{"compound": "surface decomposition of SiHCl2* to SiHCl* + Cl* on the Si termination of NbSi2(10-12)", "method": "RPBE//rev-vdW-DF2", "activation barrier relative to the adsorbed reactant [eV]": 0.23}
{"compound": "gas-phase dissociation HfCpF2⁻ → HfF2 + Cp⁻", "method": "ωB97M-V//ωB97X-D3(BJ)", "remark": "not checked against measurements; the spin-orbit correction may lower a closed shell slightly too much", "dissociation energy at 0 K [eV]": 2.93}
{"compound": "amorphous Al2O3 with 7.2 OH per nm²", "system": "reaction RuCp2 → Ru(C5H5)* + C5H5* (RuCp2 = bis(cyclopentadienyl)ruthenium), 1.11 nm² cell", "method": "ωB97M-V//r2SCAN+rVV10", "remark": "not checked against measurements; one patch of a glass that a learned potential made; the slab has a lower form", "annealed-surface reaction energy, separated reactants to adsorbed products [eV]": 2.07}
{"compound": "amorphous SiO2 with 4.1×10¹⁴ OH/cm²", "system": "bis(cyclopentadienyl)cobalt adsorbed, in-plane cell area 1.45 nm²", "method": "HSE06-D3(BJ)//r2SCAN+rVV10", "remark": "not checked against measurements; one patch of a glass that a learned potential made; the slab has a lower form", "adsorption energy for molecular (undissociated) adsorption, negative if favourable [eV]": -0.98}
{"compound": "the reaction TaH* + H* → Ta* + H2* on Si-terminated TaSi2(10-12)", "method": "harmonic transition-state theory on optB88-vdW//rev-vdW-DF2", "remark": "the same calculation in rev-vdW-DF2 missed its lab check on barriers", "log10 of the backward rate constant in site⁻¹ s⁻¹ at 300 °C and unit coverages": 6.5}
{"compound": "Y3Cu4Sn4", "space_group": "Immm", "system": "r2SCAN structure, axes a < b < c", "method": "HSE06 + Boltzmann transport with a constant mean free path", "remark": "the same calculation in r2SCAN missed its lab check; so anisotropic that a polycrystal's value can lie far from the mean", "effective carrier density derived from the magnitude of the averaged Hall coefficient at 295 K [×10²² cm⁻³]": 0.575, "μH(295 K) per nm of mean free path [cm2/V·s]": 3.23}
{"compound": "amorphous InGaZnO4 (cooled at 3 K/ps)", "system": "In atom (bonded to 6 O; 3.98 Å from the defect) at interstitial H (charge +1; as a hydroxyl; nearest metals Zn at 2.3 Å, In at 2.7 Å, In at 2.7 Å, In at 2.8 Å and Zn at 3.0 Å)", "method": "r2SCAN", "remark": "not checked against measurements; a learned potential made the glass; without the cell's charged background, about 0.2 eV higher per unit of positive charge; with the core hole its sign may differ", "In 1s XPS binding energy shift (initial-state approximation) referenced to the mean of all In sites in the defect-free film [eV]": -0.06, "initial-state ΔBE(In 1s) vs. the same atom without the defect [eV]": 0.07}
{"compound": "step in which adsorbed MoCl5 and adsorbed Si react to give adsorbed MoCl4 and adsorbed SiCl on Mo(321)", "method": "RPBE//rev-vdW-DF2", "remark": "the barrier may be far too high, as the path may not begin at the reactant's lowest pose; only an estimate, as no saddle converged", "energy barrier measured from the isolated adsorbed reactants [eV]": 2.07}
{"compound": "gas-phase dissociative electron attachment e⁻ + CoMe → Co⁻ + CH3", "method": "r2SCAN-D4//ωB97X-D3(BJ)", "remark": "not checked against measurements", "Eth (thermochemical, 0 K) [eV]": 1.45}
{"compound": "gaseous GeF4(OMe2)", "system": "name: (dimethyl ether)tetrafluorogermanium", "method": "ωB97M-V without VV10//ωB97X-D3(BJ)", "remark": "not checked against measurements", "electronic contribution to the mean static polarizability [Å3]": 8.86}
{"compound": "the aqueous oxidation of the Ge-Si bond of Ge(OSiH3)(SiH3)2-SiH3 (a cluster model of SiGe under its native oxide) by H2O2", "system": "3 further explicit waters, etchant at 1 mol/L, multistep oxidation", "method": "LC-ωPBE-D3(BJ)/SMD//B3LYP-D4", "remark": "this method missed its lab check; in ωB97M-V/SMD it lies below a neighboring minimum, so is no barrier from that side", "ΔG at 25 °C from the separated reactants to the first transition state (Si–O bond formation with hydrogen transfer) [kJ mol⁻¹]": 74.6}
{"compound": "SiCl4 adsorbed on Ge(100)-(2×1), with one OH and one H on each dimer, and every OH on the same side of the row", "system": "coverage 0.78 per nm², intact", "method": "HSE06-D3//r2SCAN+rVV10", "remark": "not checked against measurements; at best metastable, as a reacted form is lower in r2SCAN+rVV10", "energy of adsorption, negative when adsorption is favorable [eV]": -0.60}